Calculated properties

With WC, we obtain for the (100) surface of SrScSb (space group P4/nmm) (4.5 Å film) a work function Φ of 1.53 eV.

With r²SCAN, we obtain for a (100)-oriented film of Ir8Rh (t_film ≈ 8 Å, surface ∥ parent {110}_cubic, outermost Ir → Ni) (remark: doubtful) a work function Φ of 4.58 eV.

Calculations on the (010) surface of Ti2NbMo3 (space group Amm2) (4.4 Å film) with HSE (remark: doubtful) yield a work function Φ of 4.36 eV.

With r²SCAN, we obtain for Sn3Si6C (010) (space group Imm2) (5.9 Å thick) (remark: doubtful) a work function Φ of 4.71 eV.

With GGA-PBEsol, we obtain for PdAu4Ag3 (100) (space group I4/mmm) (6.1 Å thick) a work function Φ of 4.96 eV.

Calculations on La2FeCoCGe2 (010) (space group Cm) (4.0 Å thick) with GGA-PBEsol yield a work function Φ of 3.45 eV.

Calculations on Y2ScCu3 (101) (space group P4/mmm) (9.6 Å thick) with SOGGA yield a work function Φ of 3.46 eV.

With HSE03, we obtain for a (100)-oriented film of IrB (thickness ~8 Å, Rh replacing the outermost Ir atoms) a work function Φ of 5.04 eV.

Calculations on a neutral I vacancy in a sheet of Mg2MnI6 (36-atom cell) with r²SCAN yield a work function Φ of 3.21 eV.

With v2-sregTM, we obtain for TaPt (110) (space group Pmma) (8.7 Å thick) a work function Φ of 4.51 eV.

Calculations on Ti4Co3Pd (11-20) (space group R-3m) (4.2 Å thick) with r²SCAN (remark: doubtful) yield a work function Φ of 4.08 eV.

With HSE, we obtain for La4Te3S (11-20) (space group R-3m) (4.4 Å thick) a work function Φ of 2.74 eV.

With r²SCAN+rVV10, we obtain for AuAg2In (11-20) (space group P-3m1) (9.1 Å thick) a work function Φ of 4.35 eV.

Calculations on Ta2TiSiC4 (11-20) (space group P3m1) (6.5 Å thick) with GGA-PBEsol yield a work function Φ of 3.87 eV.

Calculations on TaNb10 (100) (space group C2/m) (16.2 Å thick) with r²SCAN yield a work function Φ of 3.95 eV.

With DFT-LDA, we obtain for the (110) surface of HfPt2Au (space group P4/mmm) (4.9 Å film) (remark: doubtful) a work function Φ of 4.99 eV.